1. PtLa$_{4}$PS$_{2}$ in No. 10: PBEsol E$_{f}$ -1.73 eV atom⁻¹
2. Co$_{9}$ZrHf$_{2}$ in No. 166: PET-OMat-S (machine-learned potential) E$_{f}$ -0.29 eV atom⁻¹
3. ordered CuGa$_{0.5}$Al$_{0.5}$S$_{2}$ in No. 82: PBEsol E$_{f}$ -0.73 eV atom⁻¹
4. TlSbF$_{4}$ in No. 5: LDA (remark: doubtful: it includes the strain energy of another functional's geometry) E$_{f}$ -2.29 eV atom⁻¹
5. PbMgKCs in No. 38: HSE06 (remark: doubtful: it includes the strain energy of another functional's geometry) E$_{f}$ -0.16 eV atom⁻¹
6. calcium hexafluorosilicate in No. 148: PBEsol E$_{f}$ -3.49 eV atom⁻¹; vs lab value: CaSiF6 (tetragonal): formation enthalpy = -2824 kJ/mol, or -3.659 eV/atom (298.15 K)
7. Al$_{5}$Cu$_{2}$Ag$_{2}$Ni in No. 8: r2SCAN+rVV10 E$_{f}$ -0.19 eV atom⁻¹
8. C10H10AuN2S8 in P-1, #2: rVV10 E$_{f}$ -0.04 eV atom⁻¹
9. SbIn3Te6 in P21/m: r²SCAN E$_{f}$ -0.32 eV atom⁻¹
10. MoRu4Al3 in Cmmm, Cmmm order with 42% unlike pairs: r²SCAN E$_{f}$ -0.64 eV atom⁻¹
11. Ba2MgSeO6 in Fm-3m: LDA (remark: doubtful: it includes the strain energy of another functional's geometry) E$_{f}$ -2.49 eV atom⁻¹
12. Ta$_{2}$ZrC in No. 65: PBEsol E$_{f}$ -0.45 eV atom⁻¹